Simulation summary

Q: What does DFT-r2SCAN give for indium aluminum nitride (In₂Al₃N₅) [C2/m] ((001) biaxial strain, ε = +2%)?
A: The calculated minimum direct energy gap is 2.686 eV.

Q: What does DFT-HSE06 give for Sr2UP2O10 [C2/m]?
A: The calculated minimum direct energy gap is 4.374 eV and the hole eff. mass (directional harmonic avg.) is 2.582 m₀.

Q: What does DFT-r2SCAN give for Cd6Zn2Se5Te3 [P3m1] (+1.5% shear strain between [0001] and [1-100])?
A: The calculated minimum direct energy gap is 0.483 eV.

Q: What does BLYP give for ilmenite-type ZnTiO₃ [R3̄]?
A: The calculated minimum direct energy gap is 3.102 eV.
In experiments on it, the band gap is 3.1 eV.

Task: estimate the HSEsol result for In3GaSb4 [I-42m] (+1% uniaxial strain along [110]).
Answer: calculated minimum direct energy gap 0.162 eV

Task: estimate the revPBE0 result for Ba2GaO3Br [P4/nmm] (at 3 GPa).
Answer: calculated minimum direct energy gap 4.416 eV

Q: What does DFT-r2SCAN give for Ga₅AlP₂Sb₄ [C2]?
A: The calculated minimum direct energy gap is 0.932 eV.

Q: What does QSGW give for barium molybdenum oxide (Ba₂MoO₅) [I4mm]?
A: The calculated minimum direct energy gap is 6.235 eV.